First-principles data

formula  space group  functional  result
Os4RhIr4  I4/mmm  PBE  D_calc 20.96 g/cc; decomposition energy ΔE_d (compound minus competing phases) 26 meV/atom; cohesive energy 7.62 eV/atom; DOS(E_F) 0.80 per eV per atom
Fe₂OBr₄  #12  PBE+U  D_calc 2.83 g/cc